Calculated properties

1. CH3CH(CH)N adsorbed on the Co/Si-terminated CoSi2(110) surface: r2SCAN+rVV10//rev-vdW-DF2 (remark: the same calculation in rev-vdW-DF2 missed its lab check) formation energy (gas-phase references: CH4, NH3, H2) 2.24 eV
2. a free-standing (011) film of 8 cation layers cut from antipolar orthorhombic (Pbca) Hf0.5Zr0.5O2, indexed on a 10.0 × 5.2 × 5.1 Å cell, Hf and Zr in alternate planes, with 3 H2O taken up on each face per 73 Å² cell: r2SCAN+rVV10 (remark: not checked against measurements; sensitive to the arrangement of H) ECoN in cation layer 1 (numbered from the side with the higher vacuum level) 5.7, ECoN in cation layer 2 (numbered from the side with the higher vacuum level) 6.9, ECoN in cation layer 3 (numbered from the side with the higher vacuum level) 6.8, ECoN in cation layer 4 (numbered from the side with the higher vacuum level) 6.9, ECoN in cation layer 5 (numbered from the side with the higher vacuum level) 6.9, ECoN in cation layer 6 (numbered from the side with the higher vacuum level) 6.8